First-principles data

The (100) surface plane of half-Heusler ScPdSb (F4̄3m, No. 216) (Pd termination above ScSb, from the bulk band edges) was studied in DFT-HSE06, where its ionization potential (IP) equals 3.68 eV.
The (100) surface plane of ABW-type LiZnPO₄·H₂O (H (out of H2O) termination above OH (out of H2O), O, Zn and PO, from the bulk band edges) was studied in DFT-HSE06, where its ionization potential (IP) equals 8.21 eV.
The (011) surface plane of monoclinic Sr₂GeO₄ (P2₁/c, No. 14) (O termination above O, O and Ge, from the bulk band edges) was studied in DFT-HSE06, where its ionization potential (IP) equals 7.34 eV.
Within DFT-HSE06, the (101) surface plane of tetragonal TmVO₄ (I4₁/amd, No. 141) (Tm termination above 2 O, from the bulk band edges) (remark: 4f levels left out) is found to have an ionization potential (IP) of 6.94 eV.
The (110) surface plane of monoclinic ordered AgGaSe₁.₅S₀.₅ (C2, No. 5) (Se termination above Ga and Se, from the bulk band edges) was studied in DFT-r2SCAN, where its ionization potential (IP) equals 5.80 eV.
The (010) surface plane of monoclinic Sr₂NdBiO₆ (P2₁/c, No. 14) (O termination above O and SrO, from the bulk band edges) was studied in DFT-r2SCAN (remark: 4f levels left out), where its ionization potential (IP) equals 6.25 eV.
Within DFT-HSE06, the (310) surface plane of orthorhombic Sr₂LaCu₂GaO₇ (Ima2, No. 46) (Cu termination above Cu and Sr, from the bulk band edges) is found to have an ionization potential (IP) of 5.54 eV.
The (100) surface plane of triclinic SrSiO₃ (P1̄, No. 2) (O termination above O and Sr, from the bulk band edges) was studied in DFT-r2SCAN, where its ionization potential (IP) equals 7.12 eV.
Within DFT-HSE06, the (101) surface of NbO2 (I41/a) (ending in 2 O over 2 O and Nb, from the bulk band edges) is found to have an ionization potential (IP) of 4.97 eV.
Within DFT-HSE06, the (101) surface plane of tetragonal BaAl₄Sb₂O₁₂ (I4/m, No. 87) (Al termination above 2 O, from the bulk band edges) is found to have an ionization potential (IP) of 7.11 eV.
The (103) surface plane of tetragonal Ca₄P₂O (I4/mmm, No. 139) (a half layer of Ca termination above P, from the bulk band edges) was studied in DFT-r2SCAN, where its ionization potential (IP) equals 2.12 eV.
Within DFT-HSE06, the (105) surface plane of tetragonal Cu₂MgSiS₄ (I4̄2m, No. 121) (Cu termination above S and Mg, from the bulk band edges) is found to have an ionization potential (IP) of 5.91 eV.
Within DFT-HSE06, the (010) surface plane of monoclinic AgMg₂InSe₄ (Cm, No. 8) (AgMg₂InSe₄ termination above AgMg₂InSe₄, from the bulk band edges) is found to have an ionization potential (IP) of 5.82 eV.
The (001) surface plane of tetragonal SmOCl (P4/nmm, No. 129) (Cl termination above Sm, from the bulk band edges) was studied in DFT-r2SCAN (remark: 4f levels left out), where its ionization potential (IP) equals 7.63 eV.
The (102̄) surface plane of monoclinic CaP₇ (P2₁/c, No. 14) (CaP termination above 2 P, from the bulk band edges) was studied in DFT-HSE06, where its ionization potential (IP) equals 4.74 eV.
The (100) surface plane of monoclinic Cu₂Mn₃O₈ (C2/m, No. 12) (Cu termination above 2 O, from the bulk band edges) was studied in r²SCAN+U, where its ionization potential (IP) equals 6.34 eV.
Within DFT-r2SCAN, the (110) surface of Al2GeSe (I-42d) (ending in Al2GeSe over Al2GeSe, from the bulk band edges) is found to have an ionization potential (IP) of 5.28 eV.
The (001) surface plane of tetragonal In₂AlAs₃ (I4̄m2, No. 119) (a half layer of In termination above As and Al, from the bulk band edges) was studied in r²SCAN+rVV10, where its ionization potential (IP) equals 4.84 eV.
The (101) surface plane of tetragonal Sr₄As₂O (I4/mmm, No. 139) (a half layer of SrO termination above Sr, from the bulk band edges) was studied in DFT-HSE06, where its ionization potential (IP) equals 2.67 eV.
The (110) surface plane of monoclinic ordered MgSiAs₁.₅P₀.₅ (C2, No. 5) (a half layer of As termination above Mg, from the bulk band edges) was studied in DFT-r2SCAN, where its ionization potential (IP) equals 4.98 eV.
Within DFT-HSE06, the (110) surface plane of tetragonal K₆Co₂O₅ (P4₂/mnm, No. 136) (K termination above K₆Co₂O₆, from the bulk band edges) is found to have an ionization potential (IP) of 2.67 eV.
Within DFT-HSE06, the (111) surface plane of orthorhombic Cu₂CdSiTe₂Se₂ (Fmm2, No. 42) (a half layer of Cd termination above Te, from the bulk band edges) is found to have an ionization potential (IP) of 4.81 eV.
Within DFT-r2SCAN, the (010) surface plane of BaWO₄-II (a half layer of O termination above a half layer of O, O, O, BaW, a half layer of O and O, from the bulk band edges) is found to have an ionization potential (IP) of 6.81 eV.
Within r²SCAN+rVV10, the (100) surface plane of monoclinic Cs₃LaBr₆ (C2/c, No. 15) (0.5 Cs (out of 2 Cs) termination above 3 Br, Cs, La, Cs, 3 Br, 2 Cs and 2 Br, from the bulk band edges) is found to have an ionization potential (IP) of 5.24 eV.
The (010) surface plane of monoclinic Co₃Se₄O₁₀Cl₂ (C2/m, No. 12) (3 O termination above Co, from the bulk band edges) was studied in r²SCAN+U, where its ionization potential (IP) equals 6.88 eV.
The (010) surface plane of monoclinic MoO₃ (Pc, No. 7) (O termination above MoO, from the bulk band edges) was studied in DFT-r2SCAN, where its ionization potential (IP) equals 8.72 eV. As measured, MoO3 (Pnma) has an ionisation energy of 9.5 eV.
The (011) surface plane of orthorhombic Sn(SCN)F (Pnma, No. 62) (Sn termination above NF, from the bulk band edges) was studied in r²SCAN+rVV10, where its ionization potential (IP) equals 5.51 eV.
The (100) surface of Mn4OF6 (P42/nmc) (ending in 2 F over 2 Mn, from the bulk band edges) was studied in r²SCAN+U, where its ionization potential (IP) equals 5.42 eV.
Within DFT-r2SCAN, the (001) surface plane of monazite-type SrCrO₄ (O termination above 2 O, from the bulk band edges) is found to have an ionization potential (IP) of 7.83 eV.
Within r²SCAN+rVV10, the (210) surface plane of B1 PbS (PbS termination above PbS, from the bulk band edges) is found to have an ionization potential (IP) of 4.39 eV. Experiment gives PbS (Fm-3m) an ionisation energy of 5 eV (photoemission threshold).
The (001) surface plane of tetragonal NiAl₂O₄ (P4₁22, No. 91) (a half layer of Al termination above NiAlO₄, from the bulk band edges) was studied in DFT-HSE06, where its ionization potential (IP) equals 6.99 eV.
Within DFT-HSE06, the (001) surface plane of monoclinic BaMg₂Si₂O₇ (C2/c, No. 15) (MgO termination above O, from the bulk band edges) is found to have an ionization potential (IP) of 7.11 eV.